Simulation summary

formula  symmetry  functional  result
CuYOSe  P4/nmm, #129  SevenNet-0 (machine-learned potential)  VRH shear modulus G 24.80 GPa; Young's modulus (Voigt–Reuss–Hill average) 67.78 GPa; second-order elastic constant C11 152.1 GPa; second-order elastic constant C12 61.96 GPa; second-order elastic constant C13 58.81 GPa; second-order elastic constant C33 108.5 GPa
ordered Zr0.5Ti0.5Pd3  P63/mmc, #194  SevenNet-l3i5 (machine-learned potential)  VRH shear modulus G 49.41 GPa; Young's modulus (Voigt–Reuss–Hill average) 135.1 GPa; second-order elastic constant C11 249.4 GPa; second-order elastic constant C12 133.7 GPa; second-order elastic constant C13 124.8 GPa; second-order elastic constant C33 259.0 GPa
Ru4WTi3  R-3m, #166  SevenNet-0 (machine-learned potential)  VRH shear modulus G 47.91 GPa; Young's modulus (Voigt–Reuss–Hill average) 134.4 GPa; second-order elastic constant C11 302.9 GPa; second-order elastic constant C12 203.9 GPa; second-order elastic constant C13 191.7 GPa; second-order elastic constant C33 292.2 GPa
Ni2Pd3Fe  P2/m, #10  SevenNet-l3i5 (machine-learned potential)  VRH shear modulus G 60.29 GPa; Young's modulus (Voigt–Reuss–Hill average) 161.7 GPa; Poisson's ratio (Hill) 0.341; longitudinal sound velocity vl (polycrystalline) 4.953 km s⁻¹; transverse sound velocity vt of the polycrystalline aggregate 2.433 km s⁻¹; elastic Debye temperature θD 342.6 K
Cs2Rh2SeS3  Cm  MACE-MPA-0 (machine-learned potential)  VRH shear modulus G 29.53 GPa; Young's modulus (Voigt–Reuss–Hill average) 76.17 GPa; highest Gamma-point phonon wavenumber of the calculated cell 297.2 cm-1; energy relative to the composition-weighted average of CsRhSe2 and CsRhS2 in their R-3m forms 6.296 meV/atom; Poisson's ratio (Hill) 0.290; longitudinal sound velocity vl (polycrystalline) 4.208 km s⁻¹
K6H4ClF  C2/m, #12  HSE06 hybrid DFT  VRH shear modulus G 10.77 GPa; Young's modulus (Voigt–Reuss–Hill average) 26.36 GPa; energy relative to the composition-weighted average of K3H2F and K3H2Cl in their P-3m1 forms 13.53 meV/atom; Poisson's ratio (Hill) 0.224; longitudinal sound velocity vl (polycrystalline) 4.224 km s⁻¹; transverse sound velocity vt of the polycrystalline aggregate 2.520 km s⁻¹
Ga2AlCu2NiZrSc2  Amm2, #38  PET-OMat-S (machine-learned potential)  VRH shear modulus G 48.79 GPa; Young's modulus (Voigt–Reuss–Hill average) 126.8 GPa; highest Gamma-point phonon wavenumber of the calculated cell 303.7 cm-1; Poisson's ratio (Hill) 0.299; longitudinal sound velocity vl (polycrystalline) 5.314 km s⁻¹; transverse sound velocity vt of the polycrystalline aggregate 2.844 km s⁻¹
ZrSr6O8  Fm-3m, #225  vdW-DF2  VRH shear modulus G 53.33 GPa; Young's modulus (Voigt–Reuss–Hill average) 131.4 GPa; second-order elastic constant C11 153.7 GPa; second-order elastic constant C12 45.93 GPa
Cu2Ni5  C2/m, #12  PET-OMat-S (machine-learned potential)  VRH shear modulus G 80.54 GPa; Young's modulus (Voigt–Reuss–Hill average) 211.6 GPa; highest Gamma-point phonon wavenumber of the calculated cell 274.2 cm-1; Poisson's ratio (Hill) 0.314; longitudinal sound velocity vl (polycrystalline) 5.721 km s⁻¹; transverse sound velocity vt of the polycrystalline aggregate 2.981 km s⁻¹
Ga4In2PAs5  P3m1, #156  DFT (PBEsol)  VRH shear modulus G 35.34 GPa; Young's modulus (Voigt–Reuss–Hill average) 89.53 GPa; second-order elastic constant C11 114.3 GPa; second-order elastic constant C12 44.24 GPa; second-order elastic constant C13 30.21 GPa
Tl2BaS2  R-3m, #166  rVV10  VRH shear modulus G 15.59 GPa; Young's modulus (Voigt–Reuss–Hill average) 39.76 GPa; second-order elastic constant C11 56.01 GPa; second-order elastic constant C12 19.92 GPa; second-order elastic constant C13 22.08 GPa; second-order elastic constant C33 33.07 GPa
ordered Al2Se2.5S0.5  Cm, #8  PET-MAD-S 1.6 (machine-learned potential)  VRH shear modulus G 21.93 GPa; Young's modulus (Voigt–Reuss–Hill average) 53.89 GPa; highest Gamma-point phonon wavenumber of the calculated cell 486.7 cm-1; energy relative to the composition-weighted average of Al2S3 and Al2Se3 in their Imm2 forms 0.972 meV/atom; Poisson's ratio (Hill) 0.229; longitudinal sound velocity vl (polycrystalline) 4.175 km s⁻¹
ordered Mg0.5Hg0.5Te  Pmn21, #31  PET-MAD-S 1.6 (machine-learned potential)  VRH shear modulus G 11.66 GPa; Young's modulus (Voigt–Reuss–Hill average) 31.68 GPa; Poisson's ratio (Hill) 0.358; longitudinal sound velocity vl (polycrystalline) 3.026 km s⁻¹; transverse sound velocity vt of the polycrystalline aggregate 1.423 km s⁻¹; elastic Debye temperature θD 146.3 K
AlRe8Ti2Zr  P3m1, #156  MACE-MPA-0 (machine-learned potential)  VRH shear modulus G 80.38 GPa; Young's modulus (Voigt–Reuss–Hill average) 220.0 GPa; second-order elastic constant C11 412.7 GPa; second-order elastic constant C12 231.1 GPa; second-order elastic constant C13 203.9 GPa; second-order elastic constant C33 409.5 GPa
CrCo3Rh5  Imm2  MACE-MPA-0 (machine-learned potential)  VRH shear modulus G 123.2 GPa; Young's modulus (Voigt–Reuss–Hill average) 313.5 GPa; highest Gamma-point phonon wavenumber of the calculated cell 216.0 cm-1; energy relative to the composition-weighted average of CrRh8 and CrCo8 in their I4/mmm forms 45.55 meV/atom; Poisson's ratio (Hill) 0.272; longitudinal sound velocity vl (polycrystalline) 6.108 km s⁻¹
OsTaSb  F-43m, #216  PET-MAD-S 1.6+D3(BJ) (machine-learned potential)  VRH shear modulus G 88.13 GPa; Young's modulus (Voigt–Reuss–Hill average) 229.6 GPa; second-order elastic constant C11 317.4 GPa; second-order elastic constant C12 132.2 GPa; second-order elastic constant C44 85.28 GPa; Poisson's ratio (Hill) 0.303